Computed values

Q: What does GGA-PBE give for ZnPbCl6 [R-3] (remark: doubtful)?
A: The reciprocal of the direction-averaged inverse hole effective mass is 0.959 m_e.